Calculated properties

Q: What does ωB97M-V//ωB97X-D3(BJ) give for gaseous ReH4⁻ (anion of: rhenium tetrahydride)?
A: The ground-state spin multiplicity (2S + 1) is 5.

Q: What does ωB97M-V//ωB97X-D3(BJ) give for gaseous Se(OEt)⁺ (cation of: ethoxoselenium)?
A: The ground-state spin multiplicity (2S + 1) is 3.